{"compound": "Si(111) with adsorbed H covering the rest of the surface", "system": "band of the symmetric P-H stretch of PH2 bonded to Si (one mode per cell) at the reacting site after the step PH3(g) → PH2* + H* (at two neighbouring top atoms (bare Si and bare Si)), simulation cell of 1.2 nm²", "method": "r2SCAN+rVV10", "remark": "not checked against measurements; this method's intensities are noisy on Si and Ge, and weak ones by twofold or more; the product may have lower forms", "integrated IR absorption intensity per cell, polarised along the surface normal [km/mol]": 2.3}